{"formula": "ZrSSe/ZrSe2 heterobilayer (ZrSSe on top, ordered S-Zr-Se from the bottom) under interlayer sliding from AbC AbC to AbC BcA stacking", "case": "sites labeled bottom to top, uppercase for anions and lowercase for cations, strained to the same lattice parameter", "xc": "LDA", "remark": "not checked against measurements; rough, as the gap is nearly or fully closed", "Δ(V_vac,top − V_vac,bottom) [mV]": -103.3, "magnitude of ΔP_2D/2 on switching (out-of-plane dipole per unit area) [pC/m]": 0.457, "sliding barrier starting from the AbC AbC stacking configuration [meV per unit cell]": 45.22, "sliding barrier per unit area out of AbC AbC stacking [meV Å⁻²]": 3.851, "Eb for sliding from AbC BcA stacking [meV per unit cell]": 0.49, "maximum restoring shear stress for interlayer sliding away from AbC AbC stacking [MPa]": 612}
{"formula": "HfO2 (polar orthorhombic, No. 29) doped with Y and Nb on 6.25% and 6.25% of the cation sites respectively", "case": "(001) epitaxial film, biaxial strain of 0%, alloy modelled by one Hf28Y2Nb2O64 SQS, spatially uniform switching via a tetragonal structure", "xc": "r²SCAN+rVV10", "remark": "this method missed its lab check; real films switch at far lower fields", "intrinsic coercive field from the maximum slope of the switching path, forward [MV/cm]": 14.9, "Ec (intrinsic, max. path slope, backward) [MV/cm]": 16.0}
{"formula": "uncovered (111) face of iridium", "case": "band of the skeletal bend at CH bonded to two C and Pt (mixed with the skeletal bend at C bonded to three C; the lower in wavenumber of 2 such; 2 modes per cell) at the reacting site after the step Pt(MeCp)Me3 → Pt(MeCp)Me2* + Me*, slab model with a cell area of 1.0 nm²", "xc": "rev-vdW-DF2", "remark": "such values missed their lab check in r2SCAN+rVV10; other bonds also changed, which the equation doesn't show; the product may have lower forms", "mean harmonic wavenumber weighted by IR intensity [cm^-1]": 306}
{"formula": "unsupported 8-cation-layer (101) slab cleaved from ferroelectric o-ZrO2 (Pca21)", "case": "polar axis c, 1 O²⁻ added on the positive face and 1 O²⁻ removed from the negative face per 37 Å² cell", "xc": "r²SCAN on r²SCAN+rVV10 geometries", "remark": "not checked against measurements; includes the effect of the field from its faces' net charge; the bare film is only metastable", "per-pair energy of adding charges to the surfaces of the bare film (negative means energetically favourable) [eV]": -0.659}
{"formula": "Nb4N3", "sg": "#139", "case": "vacancy-assisted bismuth migration, occupying the Nb lattice site, associated with a missing Nb atom", "xc": "r2SCAN", "Bader charge on Bi at the saddle point [e]": 0.15, "m_Bi at the TS [Bohr magnetons]": 0, "relaxation volume ΔV_rel at the transition state [Å3]": 10.3, "shortest Bi-N interatomic distance at the saddle point [angstrom]": 2.53, "shortest Bi-Nb interatomic distance at the saddle point [angstrom]": 2.72}
{"formula": "aqueous conversion of [Ce(C6H15NO3)(H2O)5]³⁺ (capped square antiprismatic, doublet, ligand bound by 3 alcohol OH and 1 amine N, protonated at coordinated alcohol O ×3) to [Ce(C6H15NO3)(H2O)4]³⁺ (dodecahedral, doublet, ligand bound by 3 alcohol OH and 1 amine N, protonated at coordinated alcohol O ×3)", "case": "balanced by liquid water; ligand, in any protonation state: triethanolamine", "xc": "LC-ωPBE-D3(BJ)/SMD//B3LYP-D4 with no outer waters", "remark": "not checked against measurements", "ΔG⦵ at 25 °C [kJ/mol]": -6.1}
{"formula": "reaction MoHCp(CO)3* → MoHCp(CO)2* + CO* on Mo(110) precovered with 9.1 NH per nm²", "case": "periodic surface cell of 1.75 square nanometres", "xc": "r²SCAN+rVV10//rev-vdW-DF2", "remark": "the same calculation in rev-vdW-DF2 missed its lab check on clean surfaces' barriers; the layer has a lower arrangement that the search missed", "Ea,app (from the gas-phase reactant) [eV]": -4.51, "transition-state energy relative to that on the clean surface, both referenced to the gas phase [eV]": 1.46}
{"formula": "monolayer MoSe2", "case": "etch step ClF3(g) → ClF2 (near the surface, with no covalent bond to it) + F (on 1 Se), where the ClF2 is held as an anion (ClF3 breaking its Cl-F bond), 1.51 nm² cell", "xc": "RPBE//r²SCAN+rVV10", "remark": "not checked against measurements", "adsorption energy of the pre-reaction complex (negative if exothermic) [eV]": -0.01, "product energy minus the sum of the isolated reactant energies [eV]": -0.38}
{"formula": "β-Si3N4(0001) with surface densities of 6.0 nm⁻² for NH2 and 6.0 nm⁻² for NH", "case": "band of the Si-N stretch of NH2 bonded to Si (mixed with the motion of the slab's own bonds; the lower in wavenumber of 2 such; one mode per cell) at the reacting site after the step N-H* + Hf(NMe2)4 → N-Hf(NMe2)3* + HNMe2, slab model with a cell area of 1.5 nm²", "xc": "r²SCAN+rVV10", "remark": "not checked against measurements; the product may have lower forms; less sure, as it couples to atoms that were held", "IR intensity per cell from the dynamic dipole normal to the surface [km/mol]": 17}
{"formula": "the reaction TiCpCl3(g) + 2 (CH3)3CNH2(g) → TiN(s) + CpH(g) + CH3C(CH2)CH3(g) + CH3C(CH3)NH(g) + CH3(g) + 3 HCl(g)", "xc": "rev-vdW-DF2", "remark": "this method missed its lab check, putting depositions too far uphill", "electronic energy change of the reaction, ΔE [eV]": 5.56, "ΔG at 200 °C with each gas at 1 bar [eV]": 2.04, "ΔG at 300 °C with each gas at 1 bar [eV]": 1.44, "ΔG at 400 °C with each gas at 1 bar [eV]": 0.85}
{"formula": "amorphous In-Ga-Zn-O (In:Ga:Zn = 1:4:1)", "case": "In atom (bonded to 6 O; 3.38 Å from the defect) at an O vacancy (charge +2; the missing O was bonded to 3 Ga; nearest metals Ga at 1.6 Å, Ga at 2.3 Å, Ga at 3.0 Å, Ga at 3.2 Å and Ga at 3.3 Å)", "xc": "r2SCAN", "remark": "such values missed their lab check, which had only other elements; a learned potential made the glass; includes a lasting rearrangement of the glass", "C_Q(¹¹⁵In) [MHz]": 193, "quadrupolar asymmetry parameter ηQ": 0.40}
{"formula": "amorphous In-Zn-O with In:Zn = 5:1", "case": "O atom (bonded to 4 In; 3.15 Å from the defect) at interstitial H (charge -1; as H on metal; nearest metals In at 1.8 Å, In at 2.3 Å, In at 2.4 Å, In at 3.6 Å and In at 3.7 Å)", "xc": "r2SCAN", "remark": "such values missed their lab check; a learned potential made the glass; usually not the lowest form at this charge; includes a lasting rearrangement of the glass", "nuclear quadrupole coupling constant C_Q of ¹⁷O [MHz]": 1.07, "quadrupolar asymmetry parameter ηQ": 0.29}
{"formula": "ruthenium", "sg": "#194", "case": "Mn-O pair (Mn on Ru's site and interstitial O), 96-atom host supercell, defects separated by 1.80 Å, no host atom adjacent to both, 3 ruthenium atoms next to the oxygen", "xc": "r2SCAN", "minimum O-Ru distance [angstrom]": 1.90}
{"formula": "hydrogen-terminated germanium (111) with one Ge-H bond per top-layer atom", "case": "etch step (*Ge)SiH3 + H2O(g) → *GeH + SiH3(OH)(g) (H2O breaking the last Si-Ge back bond), lateral cell size: 1.25 nm²", "xc": "transition-state theory on rev-vdW-DF2//r²SCAN+rVV10", "remark": "r2SCAN+rVV10 missed its lab check on barriers", "log₁₀ of the barrier-crossing rate (s⁻¹ per free site) from the gas phase at 25 °C and 1 Torr": -15.6, "log₁₀ of the barrier-crossing rate (s⁻¹ per free site) from the gas phase at 250 °C and 1 Torr": -8.4, "log₁₀ of the barrier-crossing rate (s⁻¹ per free site) from the gas phase at 600 °C and 1 Torr": -4.5}
{"formula": "monoclinic hafnium oxide", "sg": "#14", "case": "Zr_Hf-Sr_Hf complex, charge -1, spin 1/2, about C1 symmetry, nucleus: Hf with 7 O at 1.97 to 2.28 Å, 2.1 Å from the atom with the most spin", "xc": "PBEsol on HSE06 geometries", "Voronoi atomic spin population ρ [electrons]": -0.008}
{"formula": "monoclinic Hf0.5Zr0.5O2, space group P21/c, with Sr on 6.25% and Nb on 12.5% of cation sites", "case": "zero external stress, random alloy modelled by one Hf13Zr13Nb4Sr2O64 SQS", "xc": "r2SCAN", "εr^S (static, mean)": 21.1, "smallest principal value of εr^S (static)": 16.7, "intermediate principal component of the static permittivity tensor (clamped)": 22.7, "greatest principal value of the static relative permittivity tensor at zero strain change": 24.0}